sinoite (Si₂N₂O) (+1% uniaxial strain along [100]) was studied in HSE06@PBE, where its calculated minimum direct band gap equals 6.309 eV.

rhombohedral Ge1 Sn1 in #166 (+3% biaxial strain in the (0001) plane) was studied in DFT (PBEsol), where its cell volume per atom equals 30.0 Å³/atom.

tetragonal Cr1 Mo1 O6 in #123 was studied in DFT (PBEsol), where its D_calc equals 4.008 g/cc, its ⟨d_NN⟩ equals 1.827 Å, its lattice parameter a equals 3.708 Å, its cell parameter along the c axis equals 7.353 Å and its mean Cr-site bond distance (CN = 6) equals 1.830 Å.

tetragonal B2 C1 Lu1 Ni2 in #139 (at 4 GPa) was studied in DFT (PBE), where its cell volume per atom equals 10.4 Å³/atom.

trigonal Hf1 S1 Se1 in #156 was studied in vdW-DF (remark: without LO-TO splitting), where its ω_max(Γ) equals 290 cm⁻¹.

Within HSE06@PBE, tetragonal Al2 Lu1 O6 Y1 in #123 is found to have a calculated energy band gap of 4.79 eV.

Te in Pm-3m was studied in MACE-MPA-0 (machine-learned potential), where its B_0 equals 42 GPa. Experiment gives Te (P3121) a bulk modulus of 23 GPa (298 K, isothermal).

Within SCAN, tetragonal Au1 La1 Sb2 in #129 is found to have an electronic density of states near the Fermi level (within about 0.2 eV) of 0.282 states/eV per atom.

Within PW91, ScGe2TaO6 in Fm-3m (remark: doubtful) is found to have a reciprocal of the direction-averaged inverse hole effective mass of 1.618 m0.

GaAlO3 in R3 (+0.75% biaxial strain in the (0001) plane) was studied in PET-OMat-S (machine-learned potential), where its ΔE vs. the undeformed cell equals 1.601 meV/atom and its avg. in-plane stress (+ = tension) equals 3.486 GPa.

Within DFT (PBE), Sr2TiNbO6 in P4/mmm is found to have a cell volume per atom of 12.9 Å³/atom.

Within DFT (PBE), orthorhombic N2 V1 W1 in #25 (-1.6% uniaxial strain along [001]) is found to have an electronic density of states near the Fermi level (within about 0.2 eV) of 0.482 states/eV per atom, an average v_F of 3.895 10⁵ m/s, a ΔE vs. the undeformed cell of 4.624 meV/atom and a σ (uniaxial, tension positive) of -9.534 GPa.